crystal & symmetry & case & functional & remark & result \\
\hline
hexagonal boron nitride & - & N$_\text{B}$-N$_\text{B}$ complex, at the measured lattice, charge -1, spin 1/2, about C1 symmetry, nucleus: N with 3 N at 1.40 to 1.46 Å, part of the defect, 2.74 Å from the atom with the most spin & r2SCAN on HSE06 geometries & a lower, rearranged state exists; in a test radical the isotropic part was over 25% off the all-electron value & isotropic hyperfine parameter A$_{iso}$ of ¹⁴N 12.5 MHz; nitrogen-14 anisotropic hyperfine parameter (A∥ − a)/2 0.51 MHz \\
wurtzite AlN & P63mc & B on Al's site next to Li on Al's site, charge -1, spin 1/2, about C1 symmetry, nucleus: N with 1 B at 1.67 Å and 3 Al at 1.93 to 1.94 Å, 2.5 Å from the atom with the most spin & HSE06 hybrid DFT & - & isotropic hyperfine parameter A$_{iso}$ of ¹⁴N 15.0 MHz; nitrogen-14 anisotropic hyperfine parameter (A∥ − a)/2 4.78 MHz; ¹⁴N quadrupole coupling constant e²qQ/h 1.54 MHz; quadrupolar asymmetry parameter η$_Q$ 0.23; spin density integrated over the atom's Voronoi cell 0.087 electrons; s-projected spin magnetization within the atom's PAW sphere 0.006 electrons \\
wurtzite gallium nitride & P6$_3$mc, no. 186 & Re$_\text{Ga}$ defect, charge +3, spin 1/2, about Cs symmetry, nucleus: N with 1 Re at 1.88 Å and 3 Ga at 2.08 to 2.09 Å, 1.88 Å from the atom with the most spin & HSE06 hybrid DFT & - & isotropic hyperfine parameter A$_{iso}$ of ¹⁴N -0.96 MHz; nitrogen-14 anisotropic hyperfine parameter (A∥ − a)/2 4.16 MHz; ¹⁴N quadrupole coupling constant e²qQ/h -0.80 MHz; quadrupolar asymmetry parameter η$_Q$ 0.57; spin density integrated over the atom's Voronoi cell 0.064 electrons; atomic p spin population ρ$_p$ (PAW sphere) 0.029 electrons \\